At the DFT (r2SCAN) level, In2Ga2AsSb3 [Pmm2] (+1% biaxial strain parallel to (100)) shows a volume per atom of 31 Å³ per atom. At the hybrid DFT (HSE06) level, Ba3Ca3BiSb2H3 [R32] shows a density ρ of 4.733 g cm⁻³, a ⟨dNN⟩ of 2.729 Å, a unit cell dimension a of 9.025 Å, a lattice parameter c of 14.74 Å, a mean nearest-neighbour (NN) distance of bismuth for a coordination number of 3 of 3.032 Å and a mean nearest-neighbour (NN) distance of antimony for a coordination number of 3 of 2.997 Å.